Computed values

Calculations on the (10-10) face of hexagonal Y3RuIn3Ge2 (space group P-62m) (18.8 Å slab) with MS0 yield a workfunction of 3.2 eV. With HISS, we obtain for a neutral missing F atom (VF) (next to 1 Ag) in triclinic SrAg2BiF8 (space group P-1) (periodic cell with 36 atoms) an average DOS within approximately ±0.4 eV of the Fermi level of 0.368 states/eV per atom. With HSE06+D3, we obtain for a sheet of NbS2H (space group R3m) (2 layers) a computed lowest direct band-gap energy E_dir of 3.012 eV. Calculations on the neutral O self-interstitial (O_i) in gaspéite (NiCO3) (periodic cell with 40 atoms) with HSE (remark: not the ground state) yield a computed largest Eg near the Fermi energy of 4.332 eV, a computed energy gap between occupied and unoccupied states of 4.332 eV, a net spin magnetization integrated over the cell of 16 μ_B and a maximum atom-resolved spin moment of 1.758 μ_B. Calculations on tetragonal Pd8TeS (space group P-4) with r²SCAN yield an average DOS within approximately ±0.4 eV of the Fermi level of 0.508 states/eV per atom, a Hill shear modulus of 37.09 GPa, a Hill Young's modulus EH of 102.7 GPa, a ΔE_mix vs. P-421c Pd4S and P-421c Pd4Te of 2.637 meV per atom, a Voigt-Reuss-Hill Poisson ratio ν_VRH of 0.384 and a vL (polycrystal) of 4.340 km s⁻¹. Calculations on trigonal MgYAu2Zn2 (space group P-3m1) with r²SCAN yield an E_f of -0.6 eV atom⁻¹. With r²SCAN, we obtain for the (001) face of orthorhombic Hf2TiNi2 (space group Immm) (8.4 Å slab) a surface energy of 2.2 J/m2. With GGA-PBEsol, we obtain for a (100)-oriented film of PdAu4In (film thickness ~9 Å, plane indexed on the ordered lattice) an a-axis length of 4.125 Å, a b of 5.707 Å, a mean NN distance of 2.787 Å and a thickness t measured between outermost atomic centres of 7.011 Å. With LDA, we obtain for an isolated sheet of orthorhombic TiTe5 (space group Cmcm) (2L) a computed bandgap energy of 0.0 eV. Calculations on hexagonal TiVInC (space group P63mc) with r²SCAN yield an average DOS within approximately ±0.2 eV of the Fermi level of 0.598 states/eV per atom. Calculations on FeNi5 (space group P4/mmm) with LDA (remark: doubtful: it includes the strain energy of another functional's geometry) yield an E_f of 0.0 eV atom⁻¹. Calculations on ScTi7Ni4 (space group Imma) (middle pair) with HSE yield an average DOS within approximately ±0.4 eV of the Fermi level of 0.572 states/eV per atom. Calculations on a Sn-for-Ge substitution (SnGe) in tetragonal Sr2Cu3Ga4Ge (space group P-4m2) (site fraction 1/4) with r²SCAN yield an a-axis length of 4.250 Å, a cell length c of 10.70 Å, an average of the 4 shortest interatomic distances from the doping site of 2.709 Å and a relative change in volume per atom of 1.080 %. Calculations on orthorhombic Pb2CuO3 (space group Immm) with HSE (remark: doubtful: the cells may be in different spin or electronic states, so their differences needn't come from the stated change) yield a computed bandgap energy of 0.0 eV. With r²SCAN, we obtain for tetragonal Sr2OPo (space group P4/nmm) a hole effective mass (harmonic mean over directions) of 0.621 mₑ. With r²SCAN, we obtain for the (11-20) face of rhombohedral MgPtO3 (space group R3c) (10.3 Å slab) a mean NN distance of 1.989 Å, a film thickness measured between the outermost atomic centers of 9.770 Å and a shortest interatomic contact of 1.876 Å. With HISS, we obtain for the (100) face of tetragonal NiAu2In (space group I4/mmm) (4.0 Å slab) (remark: doubtful: it includes the strain energy of another functional's geometry) a surface energy of 1.0 J/m2. Calculations on Ba3Ag5 (space group Cmcm) with HSE (remark: doubtful: it includes the strain energy of another functional's geometry) yield an E_f of -0.2 eV atom⁻¹. With HSE, we obtain for the (100) face of orthorhombic AuAg2 (space group Immm) (5.7 Å slab) a computed bandgap energy of 0.0 eV. With MACE-MPA-0 (machine-learned potential), we obtain for orthorhombic Y5Bi4Sb (space group Immm) a bulk modulus B0 of 53 GPa. Calculations on a neutral Zr vacancy in Zr2Cu2Zn (space group P4/mbm) (30-atom cell, from the pure elements) with LDA (remark: doubtful: it includes the strain energy of another functional's geometry) yield a formation enthalpy of 3.6 eV. With HSE, we obtain for orthorhombic Pt3ZnPb2 (space group Cmcm) an average DOS within approximately ±0.4 eV of the Fermi level of 0.307 states/eV per atom. Calculations on monoclinic Ga4Al4As6BiSb (space group Pm) with PET-MAD-S 1.6 (machine-learned potential) yield a vt (polycrystal) of 2.685 km s⁻¹ and a θD^el of 304.7 K. Calculations on a neutral Pd vacancy (site 3 of 3) in La2Pd4Ga3Al (space group P-4m2) (30-atom cell, from the pure elements) with optB88-vdW (remark: doubtful: it includes the strain energy of another functional's geometry) yield a formation enthalpy of 1.9 eV.